CaScHfPt2 (space group I-4m2) was studied in r²SCAN, where its mean Bader basin volume V_Bader of Ca equals 15.1 Å³, its mean Bader basin volume V_Bader of Sc equals 11.6 Å³, its mean Bader basin volume V_Bader of Hf equals 16.9 Å³ and its mean Bader basin volume V_Bader of Pt equals 34.5 Å³.